Computed values

Li3YbSb2 in P-3m1, No. 164, Mössbauer signal from 121Sb nuclei | r2SCAN | isomer shift against InSb (Sb): 1.34 mm/s | quadrupole coupling (Sb): -2.75 mm/s | field gradient Vzz (Sb): 6.27 ×10²¹ V/m² | field gradient's asymmetry (Sb): 0.01
TaSbO5 in C2/c | r2SCAN | gap slope with pressure: 44.2 meV/GPa | computed gap slope with log volume: -9.66 eV | computed least direct gap slope with log volume: -8.54 eV | hydrostatic bulk modulus: 219 GPa
PbMgIn<sub>2</sub>Br<sub>6</sub> in #146 | r²SCAN+rVV10 | nearest neighbours (Mg–Br): 2.65 Å | nearest neighbours (Pb–Br): 2.97 Å | nearest neighbours (In–Br): 3.26 Å
YZrCo<sub>2</sub> in #38 | r2SCAN | magnetic moment: 0.00 μB/atom
TaPt<sub>2</sub>Zn<sub>2</sub> in #65 | r2SCAN | nearest neighbours (Zn–Zn): 2.42 Å | nearest neighbours (Ta–Zn): 2.70 Å | nearest neighbours (Pt–Zn): 2.74 Å
NaPt<sub>3</sub>B in #191 | r2SCAN | computed band gap with spin-orbit coupling: 0.00 eV
TeS7Br2 in Pnma | r2SCAN | r2SCAN gap without the coupling: 2.31 eV
SrCo2Ga5 in Immm | r2SCAN | elastic constant (C11): 136 GPa | elastic constant (C12): 45.6 GPa | elastic constant (C13): 11.0 GPa | elastic constant (C22): 144 GPa | elastic constant (C23): 48.2 GPa | elastic constant (C33): 106 GPa
LaPdAuSn in #164 | r2SCAN | permittivity at 633 nm (ε1): 3.1 | permittivity at 633 nm (ε2): 10
CrRh<sub>4</sub>Pt in #47 | r2SCAN | resistivity times mean free path along worst axis: 9.97 ×10⁻¹⁶ Ω m²
FeTeSe in P2/m | r2SCAN | net spin moment (with spin-orbit coupling): 0.12 μB per formula unit
Na<sub>2</sub>Li(NH<sub>2</sub>)<sub>3</sub> in #84 | r²SCAN shifted to the HSE06 gap | refractive index at long wavelengths: 1.61 | electronic permittivity: 2.59 | refractive index at 589 nm: 1.64 | birefringence at long wavelengths: 0.014 | birefringence at 589 nm: 0.018 | Abbe number: 34
Y<sub>2</sub>Pt<sub>3</sub>GaSn<sub>4</sub> in #115 | r2SCAN | mean Bader basin volume (Y): 17.2 Å³ | mean Bader basin volume (Pt): 26.8 Å³ | mean Bader basin volume (Ga): 17.6 Å³ | mean Bader basin volume (Sn): 21.1 Å³
Cs2Cd(SeO3)2 in R-3m | r2SCAN | computed least direct gap slope with log volume: -3.12 eV | hydrostatic bulk modulus: 39.9 GPa
Fr<sub>3</sub>Na(O<sub>2</sub>)<sub>4</sub> in #121 | r2SCAN | formation energy: -0.84 eV/atom
V3Pd2 in I4/mmm | r2SCAN | largest spin moment within a sphere: 1.14 μB
ScP<sub>2</sub>O<sub>7</sub> in #4 | r2SCAN | nearest neighbours (P–O): 1.50 Å | nearest neighbours (Sc–O): 2.06 Å
La4Co4Ga in C2/m | r2SCAN | computed band gap: 0.00 eV
Cu6Zn in R-3 | r2SCAN | unscreened plasma energy of free electrons: 8.75 eV | least unscreened plasma energy over polarisations: 8.70 eV | lowest plasmon: 13.52 eV | plasmonic quality −ε1/ε2 at 633 nm: 2.7 | sunlight absorbed by an opaque piece: 16 % | daylight through a 10 nm film: 44 %
La<sub>4</sub>PdSi<sub>3</sub> in #25 | r2SCAN | nearest neighbours (Si–Si): 2.52 Å | nearest neighbours (Pd–Si): 2.57 Å | nearest neighbours (La–Pd): 3.13 Å | nearest neighbours (La–Si): 3.15 Å
Fe5CoIr6 in C2/m | r2SCAN | states at the Fermi level: 0.56 per eV per atom
Cs<sub>2</sub>SeI<sub>2</sub>Br<sub>4</sub> in #139 | r²SCAN+rVV10 | formation energy: -1.01 eV/atom
La<sub>5</sub>GaSn<sub>2</sub> in #140 | r2SCAN | formation energy: -0.74 eV/atom
LiCaMoO<sub>4</sub>Cl in #11 | r2SCAN | volume: 18.1 Å³/atom